formula	symmetry	method	hole effective mass (harmonic mean over directions) [mₑ]	Γ-point frequency of the computational cell's topmost phonon branch [cm^-1]
Ga1 Ge2 In1 O7	Imma, #74	r2SCAN+D3(BJ)	1.740	894.2